DFT results

[DFT-HSE06] Al7NAs6 [R3]: calculated largest energy gap near the Fermi level = 2.056 eV, calculated energy of the lowest unoccupied state relative to the highest occupied state = 2.056 eV
[PET-MAD-S 1.6 (machine-learned potential)] La8AgGa2 [C2/m]: formation enthalpy = -0.30 eV per atom
[DFT-HSE06] CuB₂SnO₆ [P-1], neutral copper-on-boron antisite defect, 30-atom supercell, referenced to the pure elements (remark: doubtful: it includes the strain energy of another functional's geometry): E_f = 7.72 eV
[SOGGA] tetragonal BiO8V2Y [I-4m2] (remark: doubtful: it includes the strain energy of another functional's geometry): formation enthalpy = -2.52 eV per atom
[DFT-PBEsol] orthorhombic RuScTa2 [Immm] (remark: without LO-TO splitting): ω_max(Γ) = 267 cm⁻¹
[SOGGA] tetragonal Ag3Al6TaTi2 [I4mm], neutral titanium on the tantalum site (Ti_Ta), 48-atom supercell, referenced to the pure elements (remark: doubtful: it includes the strain energy of another functional's geometry): E_f = -0.40 eV
[DFT-r2SCAN] Al2BP3 [Imm2], (100) surface, 7.2 Å film: γ_surf = 0.96 J/m^2
[PET-OMAD-S (machine-learned potential)] tetragonal Ag3PdSr2Zn4 [P-4m2]: Voigt–Reuss–Hill shear modulus = 12.43 GPa, aggregate Young's modulus Y (VRH) = 34.96 GPa, c11 = 83.44 GPa, c12 = 39.26 GPa, c13 = 62.15 GPa, c33 = 77.71 GPa
[DFT-r2SCAN] rhombohedral FeLa2O6Sn [R-3], neutral iron on the lanthanum site (Fe_La), 40-atom supercell, referenced to the pure elements (remark: not the ground state; doubtful: the run may have ended in a false, metastable or unconverged electronic or spin state): E_f = 6.26 eV
[HSE12s] Ta2Nb3C2N3 [P3m1], P substituting for C (next to 6 Ta), 1 in 8: DOS within ~0.4 eV of EF = 0.370 states/eV per atom
[BEEF-vdW] tetragonal Ba3CaMg4 [P4/mmm], indium substitutional on magnesium (In_Mg) (9-fold site), site fraction 1/16 (remark: doubtful: it includes the strain energy of another functional's geometry): substitutional energy = -0.83 eV
[r2SCAN+D3(BJ)-ATM] trigonal HfPd2Te6 [P-3m1]: DOS within ~0.4 eV of EF = 0.467 states/eV per atom